First-principles data

| compound | symmetry | system | method | remark | result |
|---|---|---|---|---|---|
| ordered Sc₀.₆In₀.₄N | R3̄m | - | r2SCAN meta-GGA | - | hole effective mass (harmonic mean over directions) 0.423 mₑ |
| Sn₃CdZnO₈ | Cm | - | r2SCAN meta-GGA | doubtful | hole effective mass (harmonic mean over directions) 2.261 mₑ |
| TlAsTe₂ | R3m | - | LAK | doubtful: the gap is so narrow that the bands may be inverted | hole effective mass (harmonic mean over directions) 0.278 mₑ |
| ZnSiN2 | R-3m | +2.4% uniaxial strain along [0001], other dimensions held | mBJ | - | hole effective mass (harmonic mean over directions) 0.730 mₑ |
| InCs₄F₅ | I4 | - | r2SCAN-L | - | hole effective mass (harmonic mean over directions) 2.642 mₑ |
| LuH₂S₂Cl | P2₁/m | - | mBJ | doubtful | hole effective mass (harmonic mean over directions) 1.143 mₑ |
| B₄PAsSb₂ | Amm2 | - | DFT-LDA | - | hole effective mass (harmonic mean over directions) 0.234 mₑ |
| Al₃As₂Sb | P3m1 | - | GGA-PBEsol | - | hole effective mass (harmonic mean over directions) 0.226 mₑ; VRH shear modulus G 35.24 GPa; Hill-averaged Young's modulus 89.35 GPa; elastic tensor component C11 116.9 GPa; elastic tensor component C12 39.86 GPa |
| LiNaRb₂S₂ | P4̄m2 | - | GGA-PBEsol | - | hole effective mass (harmonic mean over directions) 1.176 mₑ; VRH shear modulus G 13.40 GPa; Hill-averaged Young's modulus 34.33 GPa; elastic tensor component C11 45.98 GPa; elastic tensor component C12 14.08 GPa |
| Hg3MgS2Se2 | Cmm2 | - | r2SCAN meta-GGA | - | hole effective mass (harmonic mean over directions) 0.179 mₑ |
| InGeS₃ | C2/m | - | DFT-LDA | doubtful | hole effective mass (harmonic mean over directions) 0.664 mₑ |
| ZrHfLu₂N₂O₄ | C2 | - | GGA-PBEsol | - | hole effective mass (harmonic mean over directions) 1.023 mₑ; VRH shear modulus G 85.39 GPa; Hill-averaged Young's modulus 219.3 GPa; Poisson's ratio ν_H in the Hill approximation 0.284; polycrystalline P-wave velocity 5.518 km s⁻¹ |
| SnZn₂GeN₄ | I4̄ | - | mTASK | - | hole effective mass (harmonic mean over directions) 0.334 mₑ |
| In₂AuAgS₄ | I4̄ | - | r2SCAN meta-GGA | doubtful: the gap is so narrow that the bands may be inverted | hole effective mass (harmonic mean over directions) 0.152 mₑ |
| Cd2InSbO6 | R3 | - | GGA-PBEsol | - | hole effective mass (harmonic mean over directions) 2.244 mₑ |
| CuCsFr₃Br₃ | Amm2 | - | r2SCAN meta-GGA | doubtful | hole effective mass (harmonic mean over directions) 2.107 mₑ |